Na$_4$YNp$_3$Se$_8$ (#166) was studied in r2SCAN+rVV10, where its VBM offset between the two spin channels equals 1.69 eV and its width of the fully spin-polarized energy window above the CBM equals 0.42 eV.